Calculated properties

Calculations on the (100) facet of CoPtCu2 in I-4m2 (slab thickness = 7.4 Å) with r2SCAN meta-GGA yield a work function Φ of 4.8 eV.
Calculations on platinum incorporated on the palladium sublattice in a sheet of PdF4 (site fraction 1/4) with DFT (PBEsol) yield a work function Φ of 9.0 eV.